Calculated properties

Compound & Case & Theory & Remark & Result \\
\hline
monoclinic P21/c HfO₂ with 3.12% cation-site Ca doping and 1.56% of O sites vacant for charge compensation & coherent with the (111) plane of the polar phase at +3% biaxial strain, in its own most stable orientation, one SQS supercell (Hf₃₁CaO₆₃) & r²SCAN+rVV10 & - & mean BEC of Ca 2.58 e; mean BEC of Hf 5.12 e; mean BEC of O -2.56 e \\
ZrO₂ in the tetragonal P42/nmc structure with Ca replacing 3.12% of the cations, charge-balanced by vacancies on 1.56% of the O sites & coherent with the (111) plane of the polar phase at -2% biaxial strain, in its own most stable orientation, one SQS supercell (Zr₃₁CaO₆₃) & r²SCAN+rVV10 & - & mean BEC of Ca 2.55 e; mean BEC of Zr 5.41 e; mean BEC of O -2.70 e \\
HfO₂ in the tetragonal P42/nmc structure with Ca replacing 6.25% of the cations, charge-balanced by vacancies on 3.12% of the O sites & coherent with the (111) plane of the polar phase at 0% biaxial strain, in its own most stable orientation, one SQS supercell (Hf₃₀Ca₂O₆₂) & r²SCAN+rVV10 & the tetragonal cell is distorted, and is tetragonal only on average & mean BEC of Ca 2.53 e; mean BEC of Hf 5.17 e; mean BEC of O -2.59 e \\
Ca and Hf co-doped wurtzite Al₀.₇₅Sc₀.₂₅N (4.17% and 4.17% of cation sites, respectively) & zero stress, one Al₃₂Sc₁₂Hf₂Ca₂N₄₈ special quasirandom structure (SQS) & r²SCAN+rVV10 & - & mean basal-plane Born effective charge of Ca (⊥ c) 2.13 e; mean Z*_33 of Ca (3 ∥ c) 2.12 e; mean basal-plane Born effective charge of N (⊥ c) -2.74 e; mean Z*_33 of N (3 ∥ c) -2.91 e \\
monoclinic P21/c Hf₀.₅Zr₀.₅O₂ with 6.25% cation-site Ca doping and 3.12% of O sites vacant for charge compensation & coherent with the (001) plane of the polar phase at -2% biaxial strain, in its own most stable orientation, one SQS supercell (Hf₁₅Zr₁₅Ca₂O₆₂) & r²SCAN+rVV10 & - & mean BEC of Ca 2.59 e; mean BEC of Hf 5.13 e; mean BEC of Zr 5.20 e; mean BEC of O -2.58 e \\
Ca and Zr co-doped wurtzite Al₀.₇₅Sc₀.₂₅N (8.33% and 8.33% of cation sites, respectively) & zero stress, one Al₂₈Sc₁₂Zr₄Ca₄N₄₈ special quasirandom structure (SQS) & r²SCAN+rVV10 & - & mean basal-plane Born effective charge of Ca (⊥ c) 2.17 e; mean Z*_33 of Ca (3 ∥ c) 2.23 e; mean basal-plane Born effective charge of N (⊥ c) -2.80 e; mean Z*_33 of N (3 ∥ c) -2.99 e \\
polar orthorhombic Hf₀.₂₅Zr₀.₇₅O₂ (space group 29) with cation-site Ca at 3.12% and compensating O vacancies on 1.56% of the O sublattice & zero stress, one Zr₂₄Hf₇CaO₆₃ special quasirandom structure (SQS) & r²SCAN+rVV10 & - & mean BEC of Ca 2.55 e; mean BEC of Zr 5.32 e; mean BEC of Hf 5.27 e; mean BEC of O -2.65 e \\